1. YZr2In (Cmcm): r2SCAN bulk modulus 70 GPa
2. Fe2(C2H10N2)(SO4)2F2·2H2O (P-1): r2SCAN+rVV10 bulk modulus 40 GPa
3. Sr2MnTiO5 (Ima2): r2SCAN+U bulk modulus 120 GPa
4. GdIrIn (P-62m): r2SCAN+rVV10 bulk modulus 121 GPa
5. TiVCu2 (P4/nmm): r2SCAN bulk modulus 156 GPa
6. Sr3(AsO4)2 (R-3m): r2SCAN+rVV10 bulk modulus 97 GPa
7. TaNbMo (Fmm2): r2SCAN bulk modulus 210 GPa; vs experimental value: TaNbMo (bcc, Im-3m): bulk modulus = 174 GPa (polycrystal, as laser-clad deposit, some gas porosity)
8. La2Ir2Si (C2/c): LDA bulk modulus 122 GPa
9. Bi2SbTe (R-3m): r2SCAN bulk modulus 54 GPa
10. Sc3AuN (Imma): r2SCAN bulk modulus 129 GPa
11. AuGa26As27 (F-43m): r2SCAN bulk modulus 72 GPa
12. ordered MgSe0.2S0.8 (R-3m): r2SCAN+rVV10 bulk modulus 79 GPa
13. Li2HgSiSe4 (Pmn21): r2SCAN+rVV10 bulk modulus 38 GPa
14. Ta3Cr3N (Fd-3m): r2SCAN+rVV10 bulk modulus 266 GPa
15. ZrMoN2 (P63/mmc): r2SCAN bulk modulus 292 GPa
16. MgNi3 (Pm-3m): r2SCAN+rVV10 bulk modulus 156 GPa
17. Ta3Au2N (P4132): r2SCAN bulk modulus 253 GPa
18. Mg8Mn3O11 (R-3m): r2SCAN+U+rVV10 bulk modulus 167 GPa
19. Ni4TiGeO8 (F-43m): r2SCAN+U bulk modulus 201 GPa
20. K2InBi2 (C2/m): r2SCAN+rVV10 bulk modulus 20 GPa
21. Mg2ZnO3 (P-3m1): r2SCAN+rVV10 bulk modulus 178 GPa
22. Au2Be (I4/mmm): r2SCAN bulk modulus 152 GPa
23. Cu2CdSnSe3S (Cm): r2SCAN+rVV10 bulk modulus 66 GPa
24. Y3BiS6 (P21/m): r2SCAN+rVV10 bulk modulus 75 GPa